First-principles data

Task: estimate the r2SCAN (our DFT code, on a learned potential's structure, grain ang: 15, mesh ang: 24, relaxed ang: 11) result for a Σ11(332) grain boundary in Ir with substitutional Cl at both the loose and tight sites.
Answer: segregation energy normalised per defect -2.76 eV

Task: estimate the DFT-r2SCAN result for the Ir Σ7(123) GB with P and N interstitials at sites 2 and 3 respectively.
Answer: segregation energy normalised per defect -1.83 eV and volume expansion per unit boundary area 1.16 angstrom

Task: estimate the DFT-r2SCAN result for a Σ7(123) grain boundary in Cu with O in hole 2.
Answer: segregation energy normalised per defect -0.91 eV, interfacial energy of the grain boundary 0.35 J/m² and volume expansion per unit boundary area 0.573 angstrom

Q: What does r2SCAN (VASP, on a learned potential's structure, coarse mesh) give for a Σ19(331) grain boundary in Ir with P in hole 1?
A: The segregation energy normalised per defect is -2.35 eV and the interfacial energy of the grain boundary is -0.93 J/m².

Task: estimate the DFT-r2SCAN result for a Σ = 5 (210) molybdenum grain boundary with carbon segregated to the tight substitutional site.
Answer: segregation energy normalised per defect -2.48 eV and volume expansion per unit boundary area 0.494 angstrom

Q: What does PET-MAD (a learned potential) give for a Σ9(221) grain boundary in Cu with C in hole 1 and O for its roomy atom and S for its tight atom?
A: The segregation energy normalised per defect is -0.52 eV, the interfacial energy of the grain boundary is -0.42 J/m² and the volume expansion per unit boundary area is 1.93 angstrom.

Task: estimate the r2SCAN (our DFT code, on a learned potential's structure, mesh ang: 32) result for the Mo Σ3(110) twist GB with substitutional O at the open site.
Answer: segregation energy normalised per defect -0.81 eV and interfacial energy of the grain boundary 0.0900 J/m²

Task: estimate the r2SCAN (our DFT code, on a learned potential's structure, mesh ang: 32) result for a Σ5(210) CSL boundary in Ir decorated with S at interstice no. 1.
Answer: segregation energy normalised per defect -1.79 eV and interfacial energy of the grain boundary -0.0700 J/m²

Q: What does HSE06 (our DFT code, on a learned potential's structure, coarse mesh) give for a Σ5(310) grain boundary in Cu, second form, with C in hole 2?
A: The segregation energy normalised per defect is -0.15 eV.

Q: What does r2SCAN (VASP, on a learned potential's structure, cutoff ev: 450, mesh ang: 32) give for a Σ5 twist (100) grain boundary in Cu with S in hole 3 and its tight atom taken out?
A: The segregation energy normalised per defect is -1.09 eV.

Task: estimate the PET-MAD (a learned potential, grain ang: 16, relaxed ang: 12) result for the Ru(20-23) GB with O_i at site 3.
Answer: segregation energy normalised per defect -0.88 eV and volume expansion per unit boundary area 0.447 angstrom

Task: estimate the r2SCAN (our DFT code, mesh ang: 32) result for a Σ11(113) coincidence-site-lattice boundary in cobalt hosting nitrogen in interstitial cavity 1 (cell size ×2).
Answer: segregation energy normalised per defect -0.66 eV and interfacial energy of the grain boundary 0.0500 J/m²

Q: What does r2SCAN (our DFT code, on a learned potential's structure, mesh ang: 24) give for the W Σ3(112) GB with interstitial H (site 1) and substitutional P (large-volume site) in a 3× supercell?
A: The segregation energy normalised per defect is -0.42 eV and the interfacial energy of the grain boundary is 0.52 J/m².

Task: estimate the r2SCAN (VASP, on a learned potential's structure, cutoff ev: 450, mesh ang: 32, semicore: True) result for a (10-14) grain boundary in Ru, second form, with S in hole 3.
Answer: segregation energy normalised per defect -2.79 eV

Q: What does HSE06 (our DFT code, on a learned potential's structure, coarse mesh) give for the H-segregated Σ13(134) tungsten grain boundary (interstitial position 2)?
A: The segregation energy normalised per defect is -0.95 eV and the interfacial energy of the grain boundary is 2.12 J/m².

Q: What does PET-MAD (a learned potential, grain ang: 15, relaxed ang: 10) give for a Σ3(112) grain boundary in Rh with S in hole 1 and Cl in hole 3?
A: The segregation energy normalised per defect is -1.08 eV, the interfacial energy of the grain boundary is -1.09 J/m² and the volume expansion per unit boundary area is 2.37 angstrom.

Task: estimate the r2SCAN (VASP, on a learned potential's structure, cutoff ev: 450, grain ang: 16, mesh ang: 48, relaxed ang: 10) result for a Σ11(113) GB in Ir with interstitial H at site 1.
Answer: segregation energy normalised per defect -0.39 eV and interfacial energy of the grain boundary 0.1 J/m²

Q: What does HSE06 (our DFT code, on a learned potential's structure, coarse mesh) give for a (10-15) GB in Ru with C occupying interstitial sites 1 and 3 and O substituting for Ru at the compressed site?
A: The segregation energy normalised per defect is -1.51 eV.

Task: estimate the r2SCAN (our DFT code, on a learned potential's structure, grain ang: 14, mesh ang: 32, relaxed ang: 10) result for the Σ13(320) GB of Mo (one V_Mo each at the loosely and tightly packed sites).
Answer: segregation energy normalised per defect -1.84 eV and interfacial energy of the grain boundary 3.045 J/m²

Q: What does r2SCAN (VASP, on a learned potential's structure, cutoff ev: 450, mesh ang: 32, semicore: True) give for a Σ9(114) grain boundary in W with its roomy atom taken out?
A: The segregation energy normalised per defect is -3.26 eV.

Task: estimate the DFT-r2SCAN result for a (10-11) grain boundary in Ru with its roomy atom taken out and its tight atom taken out.
Answer: segregation energy normalised per defect -2.82 eV, interfacial energy of the grain boundary 0.545 J/m², volume expansion per unit boundary area 0.0633 angstrom and RA 0.29 fΩ m²

Task: estimate the PET-MAD (a learned potential, grain ang: 18, relaxed ang: 13) result for the Ru(10-12) GB with C_i at site 1.
Answer: segregation energy normalised per defect -0.12 eV, interfacial energy of the grain boundary 0.62 J/m² and volume expansion per unit boundary area 0.389 angstrom

Q: What does r2SCAN (our DFT code, on a learned potential's structure, mesh ang: 24) give for a Σ9(114) grain boundary in W with O at interstitial site 1?
A: The segregation energy normalised per defect is -2.28 eV.

Q: What does PET-MAD (a learned potential, relaxed ang: 5) give for a Σ13(134) grain boundary in Mo with O in hole 3 and C for its roomy atom and its tight atom taken out?
A: The segregation energy normalised per defect is -1.38 eV, the interfacial energy of the grain boundary is 0.77 J/m² and the volume expansion per unit boundary area is 1.10 angstrom.